{"formula": "HfZrO4", "sg": "P-1", "case": "Mn_{Hf} defect, an ordered alloy", "xc": "r2SCAN meta-GGA", "shortest Mn–O bond length, q = +2 [angstrom]": 1.78, "Mn dopant offset from the lattice site at q = +2 [angstrom]": 0.28, "shortest Mn–O bond length, q = +1 [angstrom]": 1.85, "Mn dopant offset from the lattice site at q = +1 [angstrom]": 0.31, "shortest Mn–O bond length, q = -2 [angstrom]": 2.07, "Mn dopant offset from the lattice site at q = -2 [angstrom]": 0.08}
{"formula": "ferroelectric LiNbO3", "sg": "R3c", "case": "Mn_{Nb} defect", "xc": "HSE06 hybrid DFT", "shortest Mn–O bond length, q = +2 [angstrom]": 1.87, "Mn dopant offset from the lattice site at q = +2 [angstrom]": 0.30, "shortest Mn–O bond length, q = +1 [angstrom]": 1.80, "Mn dopant offset from the lattice site at q = +1 [angstrom]": 0.24, "shortest Mn–O bond length, q = 0 [angstrom]": 1.80, "Mn dopant offset from the lattice site at q = 0 [angstrom]": 0.17}
{"formula": "MgZnO2", "sg": "Pmc21", "case": "Mn_{Zn} defect, an ordered alloy", "xc": "r2SCAN meta-GGA", "shortest Mn–O bond length, q = +2 [angstrom]": 1.80, "Mn dopant offset from the lattice site at q = +2 [angstrom]": 0.07, "shortest Mn–O bond length, q = 0 [angstrom]": 2.04, "Mn dopant offset from the lattice site at q = 0 [angstrom]": 0.01}
{"formula": "MgAl2O4 spinel", "sg": "Fd-3m", "case": "Mn on Mg's site", "xc": "r2SCAN meta-GGA", "shortest Mn–O bond length, q = +3 [angstrom]": 1.72, "Mn dopant offset from the lattice site at q = +3 [angstrom]": 0.01, "shortest Mn–O bond length, q = 0 [angstrom]": 2.00, "Mn dopant offset from the lattice site at q = 0 [angstrom]": 0.00}